First-principles data

When orthorhombic GaCdSbTe (Pmn2_1, orthorhombic) is calculated with hybrid DFT (HSE06), the calculated smallest direct gap is 1.05 eV.

When tetragonal GaCuI4 (I-4, tetragonal) is calculated with hybrid DFT (HSE06), the calculated smallest direct gap is 3.04 eV and the bandgap calculated with spin–orbit coupling (SOC) is 2.72 eV.